## Bi2Sb2TeSe5, 2D sheet
HSE06 results
remark: doubtful: it includes the strain energy of another functional's geometry
energy of mixing from BiSbTe3 and BiSbSe3 as such sheets: 19.75 meV/atom